With PBEsol on HSE06 geometries, we obtain for a N_O center in Si2N2O (space group Cmc21) (charge 0, spin 1/2, about Cs symmetry, nucleus: N with 2 Si at 1.70 Å, part of the defect and with the most spin) a ¹⁴N isotropic hyperfine coupling constant of 18.4 MHz, an axial part b of the ¹⁴N hyperfine interaction (A∥ = a_iso + 2b) of 31.7 MHz, a ¹⁴N quadrupole coupling constant e²qQ/h of 4.44 MHz and a Voronoi spin population of the atom of 0.695 electrons.
Calculations on the V_N–P_Si complex in beta-Si3N4 (charge -3, spin 1/2, on the N site with 3 Si at a mean 1.74 Å, about Cs symmetry, nucleus: N with 2 Si at 1.62 to 1.63 Å, 2.75 Å from the atom with the most spin) with HSE06 (remark: its atoms moved far from the named sites) yield a ¹⁴N isotropic hyperfine coupling constant of 46.9 MHz, an axial part b of the ¹⁴N hyperfine interaction (A∥ = a_iso + 2b) of 5.55 MHz, a ¹⁴N quadrupole coupling constant e²qQ/h of -1.27 MHz, a quadrupolar asymmetry parameter ηQ of 0.68, a Voronoi spin population of the atom of 0.126 electrons and a spin-up minus spin-down s occupation in the atom's PAW sphere of 0.017 electrons.
With HSE06, we obtain for Si on Al's site in wurtzite AlN (space group P63mc) (charge 0, spin 1/2, about Cs symmetry, nucleus: N with 4 Al at 1.87 to 1.88 Å, 3.52 Å from the atom with the most spin) (remark: this charge is never the stable one) a ¹⁴N isotropic hyperfine coupling constant of 24.8 MHz, an axial part b of the ¹⁴N hyperfine interaction (A∥ = a_iso + 2b) of 1.24 MHz, a ¹⁴N quadrupole coupling constant e²qQ/h of -0.16 MHz, a quadrupolar asymmetry parameter ηQ of 0.82, a Voronoi spin population of the atom of 0.040 electrons and a spin-up minus spin-down s occupation in the atom's PAW sphere of 0.008 electrons.
Calculations on an As_N center in wurtzite GaN (space group P63mc) (charge +1, spin 1/2, about C1 symmetry, nucleus: N with 4 Ga at 1.93 to 1.97 Å, 3.2 Å from the atom with the most spin) with DD-PBE0 on HSE06 geometries yield a ¹⁴N isotropic hyperfine coupling constant of 8.04 MHz, an axial part b of the ¹⁴N hyperfine interaction (A∥ = a_iso + 2b) of 4.71 MHz and a Voronoi spin population of the atom of 0.090 electrons.